DFT results

compound, space group, system, functional, remark, overall reaction energy per atom removed [eV]
LaCl3 (bulk), P63/m, etch reaction LaCl3(s) + 2 Htfac(g) → LaCl(tfac)2(g) + 2 HCl(g) (tfac = trifluoroacetylacetonate), rev-vdW-DF2//r2SCAN+rVV10, only r2SCAN+rVV10 has a lab check's verdict, 2.34
ScF3 (bulk), Pm-3m, etch reaction ScF3(s) + 3 C2H6(g) → Sc(C2H5)3(g) + 3 HF(g), HSE06-D3(BJ)//r2SCAN+rVV10, only r2SCAN+rVV10 has a lab check's verdict, 11.46
fluorinated (110) face of rutile-phase SnO2 carrying 9.3 fluorine atoms per square nanometer, -, "reaction Sn* + 4 F* + 3 Hacnac(g) → Sn vacancy + SnF(acnac)3(g) + 3 HF(g) (acnac = 4-iminopent-2-en-2-olate) at a top Sn atom (originally bonded to 5 O and 1 F), 1.29 nm² cell", ωB97M-V//r2SCAN+rVV10, r2SCAN+rVV10 missed its lab check on which materials etch; sensitive to the slab's thickness, 5.66
fluorine-terminated m-ZrO2(-111) with a F surface density of 18.0 nm⁻², -, "reaction Zr* + 4 F* + CH3COOH(g) → Zr vacancy + ZrF3(CH3COO)(g) + HF(g) at a top Zr atom (originally bonded to 6 F; already out on the surface, 6.4 Å from its lattice site), in a rebuilt form of the surface, 1.33 nm² cell", ωB97M-V//r2SCAN+rVV10, "r2SCAN+rVV10 missed its lab check on which materials etch; the surface has many rebuilt forms, and lower ones may exist; the surface is metastable, as it has a lower form", 2.63
InF3(01-12), -, "reaction In* + 3 F* + 3 iPrOH(g) → In vacancy + In(OiPr)3(g) + 3 HF(g) at a top In atom (originally bonded to 6 F), 1.17 nm² cell", HSE06-D3(BJ)//r2SCAN+rVV10, r2SCAN+rVV10 missed its lab check on which materials etch, 5.60
HfOF2 in amorphous form, -, "reaction Hf* + 4 F* + C2H6(g) → Hf vacancy + HfF3(C2H5)(g) + HF(g) at a top Hf atom (originally bonded to 6 F), 1.39 nm² cell", ωB97M-V//r2SCAN+rVV10, r2SCAN+rVV10 missed its lab check on which materials etch; one site of one small amorphous model, 5.36
(111) facet of CdF2, -, "reaction Cd* + 2 F* + TMEDA(g) → Cd vacancy + CdF2(TMEDA)(g) (TMEDA = tetramethylethylenediamine) at a top Cd atom (originally bonded to 7 F), 1.50 nm² cell", HSE06-D3(BJ)//r2SCAN+rVV10, not checked against measurements, 2.70
CuCl2 (bulk), C2/m, "etch reaction CuCl2(s) + 2 H(Me2amd)(g) → Cu(Me2amd)2(g) + 2 HCl(g) (Me2amd = N,N'-dimethylacetamidinate)", HSE06-D3(BJ)//r2SCAN+rVV10, only r2SCAN+rVV10 has a lab check's verdict, 2.64
MnCl2 (bulk), R-3m, etch reaction MnCl2(s) + HCOOH(g) → MnCl(HCOO)(g) + HCl(g), rev-vdW-DF2//r2SCAN+rVV10, only r2SCAN+rVV10 has a lab check's verdict, 2.15
SnF4 (bulk), I4/mmm, etch reaction SnF4(s) + 3 HI(g) → SnFI3(g) + 3 HF(g), HSE06-D3(BJ)//r2SCAN+rVV10, only r2SCAN+rVV10 has a lab check's verdict, -0.63
Cu2O (bulk), Pn-3m, etch reaction 1/2 Cu2O(s) + HCl(g) + PMe3(g) → CuCl(PMe3)(g) + 0.5 H2O(g), r2SCAN+rVV10, -, -0.72
SrF2 (bulk), Fm-3m, etch reaction SrF2(s) + 2 HNMe2(g) → Sr(NMe2)2(g) + 2 HF(g), ωB97M-V//r2SCAN+rVV10, only r2SCAN+rVV10 has a lab check's verdict, 8.07
F-terminated bixbyite In2O3(111) (3.4 F nm⁻²), -, "reaction In* + 3 F* + 3 SiI4(g) → In vacancy + InI3(g) + 3 SiFI3(g) at a top In atom (originally bonded to 3 O and 3 F), 1.78 nm² cell", RPBE//r2SCAN+rVV10, r2SCAN+rVV10 missed its lab check on which materials etch, -0.25
β-ZrF4(100) slab with one ZrF4 unit added, -, "reaction Zr* + 4 F* + CH3CN(g) → ZrF4(CH3CN)(g) at the added Zr atom (originally bonded to 6 F), 1.54 nm² cell", r2SCAN+rVV10, not checked against measurements, 1.23
α-AlF3(01-12) at its sixfold site, -, "reaction Al* + 3 F* + Hacnac(g) → Al vacancy + AlF2(acnac)(g) + HF(g) (acnac = 4-iminopent-2-en-2-olate) at a top Al atom (originally bonded to 6 F), 1.92 nm² cell", ωB97M-V//r2SCAN+rVV10, r2SCAN+rVV10 missed its lab check on which materials etch, 4.45
(110) facet of MgF2, -, "reaction Mg* + 2 F* + Htfac(g) → Mg vacancy + MgF(tfac)(g) + HF(g) (tfac = trifluoroacetylacetonate) at a top Mg atom (originally bonded to 5 F), 1.58 nm² cell", ωB97M-V//r2SCAN+rVV10, r2SCAN+rVV10 missed its lab check on which materials etch, 5.06
δ-ZnCl2(100), -, "reaction Zn* + 2 Cl* + 2 H(Me2amd)(g) → Zn vacancy + Zn(Me2amd)2(g) + 2 HCl(g) (Me2amd = N,N'-dimethylacetamidinate) at a top Zn atom (originally bonded to 4 Cl), 1.82 nm² cell", RPBE//r2SCAN+rVV10, r2SCAN+rVV10 missed its lab check on which materials etch, 2.72
GaF3(01-12) (5-fold-coordinated site), -, "reaction Ga* + 3 F* + 2 H2(g) → Ga vacancy + GaH2F(g) + 2 HF(g) at a top Ga atom (originally bonded to 5 F), 2.01 nm² cell", r2SCAN+rVV10, this method missed its lab check on which materials etch, 5.81
(110) facet of CuBr, -, "reaction Cu* + Br* + Hacac(g) → Cu vacancy + Cu(acac)(g) + HBr(g) at a top Cu atom (originally bonded to 3 Br), 1.78 nm² cell", rev-vdW-DF2//r2SCAN+rVV10, "r2SCAN+rVV10 missed its lab check on which materials etch; the whole slab distorted, so it may not be the real surface", 2.86
YF3(010) carrying one additional YF3 formula unit, -, "reaction Y* + 3 F* + 2 CH4(g) → YF(CH3)2(g) + 2 HF(g) at the added Y atom (originally bonded to 6 F), 1.66 nm² cell", ωB97M-V//r2SCAN+rVV10, r2SCAN+rVV10 missed its lab check on which materials etch, 8.84
β-ZrF4(100) with one added ZrF4 unit, -, "reaction Zr* + 4 F* + 4 CH3OH(g) → Zr(OCH3)4(g) + 4 HF(g) at the added Zr atom (originally bonded to 6 F), 1.54 nm² cell", HSE06-D3(BJ)//r2SCAN+rVV10, r2SCAN+rVV10 missed its lab check on which materials etch, 3.37
CuI (bulk), F-43m, etch reaction CuI(s) + CH4(g) → Cu(CH3)(g) + HI(g), RPBE//r2SCAN+rVV10, only r2SCAN+rVV10 has a lab check's verdict, 3.12
elemental Fe in bulk form, Im-3m, etch reaction Fe(s) + 2 HCl(g) + PMe3(g) → FeCl2(PMe3)(g) + H2(g), r2SCAN+rVV10, -, -0.92
(110) facet of CoF2, -, "reaction Co* + 2 F* + Hacac(g) → Co vacancy + CoF(acac)(g) + HF(g) at a top Co atom (originally bonded to 5 F), 1.25 nm² cell", rev-vdW-DF2//r2SCAN+rVV10, r2SCAN+rVV10 missed its lab check on which materials etch; its electronic state is in doubt, 2.47